| compound | symmetry | functional | result |
|---|---|---|---|
| Y4Pd2Zn5 | P2/m | r²SCAN | (ρλ)_max (worst transport axis) 22.2 ×10⁻¹⁶ Ω m² |
| NH₄PbCl₃ | R3, #146 | r²SCAN | formation energy -0.89 eV atom⁻¹ |
| C₉H₁₃NO₁₀ | P-1, #2 | r2SCAN+rVV10 | hole mass 5° off [1−10] 42 mₑ |
| K₃Bi₂NpTe₆ | C2/m, #12 | r2SCAN+rVV10 | density of states effective mass for electrons 1.3 mₑ; effective density of states for electrons at T = 300 K 3.7e+19 cm^-3; energy of the next same-spin conduction band above the lowest conduction band 0.17 eV; m_h* 12 mₑ; hole density-of-states effective mass 7.2 mₑ; hole effective density of states (Nv) at 300 K 4.9e+20 cm^-3 |
| TlB₃O₆ | C2, #5 | r²SCAN | mean atomic volume 12.5 Å^3/atom |
| Rb₂(O₂)Br₂ | P-3m1, #164 | r2SCAN+rVV10 shifted to the HSE06 gap | n(E ⊥ c) at 589 nm 1.59; refractive index along the c axis at 589 nm 1.62 |
| AgCoMnCl₆ | P-31c, #163 | r2SCAN+U | formation energy -1.05 eV atom⁻¹ |
| HfCoB₄ | Pbam, #55 | r²SCAN | real dielectric function ε_1(633 nm) 1.1; imaginary part of the dielectric function at 633 nm 16 |